Simulation summary

crystal	system	functional	remark	result
Bi_3 cluster on the hydroxylated (-111) surface of monoclinic HfO2 with 2.3 nm⁻² terminal OH and 2.3 nm⁻² bridging OH	lowest form found, unreacted with the surface	r2SCAN+rVV10	this method missed its lab check	energy gain per atom on clustering of isolated adatoms (positive if clustering is favorable) 1.21 eV; adatom detachment energy (one atom, final state an isolated adatom) 1.60 eV; Eb = (E_slab + n E_atom − E_cluster/slab)/n 1.88 eV
Sn3 supported on trimethylsilylated α-cristobalite SiO2(101) with OSiMe3 and OH surface densities of 2.4 and 2.4 nm⁻², respectively	lowest form found, unreacted with the surface	rev-vdW-DF2	the same calculation in r2SCAN+rVV10 missed its lab check; an atom lies within the surface; may include a change of the surface itself; includes the cost of raising sunken adatoms to the surface	energy gain per atom on clustering of isolated adatoms (positive if clustering is favorable) 1.41 eV; adatom detachment energy (one atom, final state an isolated adatom) 2.32 eV